Simulation summary

| Formula | System | Theory | Remark | Activation energy offset from tantalum self-diffusion by vacancy hopping (migration energy difference minus vacancy binding energy) [eV] |
|---|---|---|---|---|
| Ga on Ta's site in amorphous Cu50Ta50 | mean over sites | PBEsol on r²SCAN geometries | the same calculation in r2SCAN missed its lab check; a learned potential made the glass; only 2 sites gave a value; sites were chosen for an easy hop of the host's atom | -0.11 |
| Cu on Ta's site in amorphous Ta50Si20N30 | mean over sites | RPBE on r²SCAN geometries | not checked against measurements; a learned potential made the glass; some hops end in hardly any well; only 1 site gave a value; sites were chosen for an easy hop of the host's atom | -0.90 |